* Ca3Al2O6 [I4/mmm]: r2SCAN+D3(BJ) ΔH<sub>f</sub> -3.31 eV/atom [experiment: Ca3Al2O6 (amorphous): formation enthalpy -849 kcal/mol]
* Heusler ScCu<sub>2</sub>In, (001)-plane biaxial strain: +2%: DFT (LDA) average DOS within approximately ±0.2 eV of the Fermi level 0.360 states/eV per atom, mean Fermi speed 5.881 10⁵ m/s, ΔE vs. the undeformed cell 5.164 meV atom⁻¹, direction-averaged in-plane stress σ<sub>ip</sub> (positive for tension) 2.574 GPa